First-principles data

ZrO2:Sc (Pca2₁, 12.5% cation-site substitution, 3.12% of O sites vacant for charge balance), (001) film at -2% biaxial strain, one quasi-random Zr28Sc4O62 cell, lowest unconstrained path found for polarization reversal in 32 formula units
functional: HSE06 on r²SCAN+rVV10 geometries
remark: the polar phase is strongly distorted
computed bandgap (at the transition state): 5.3 eV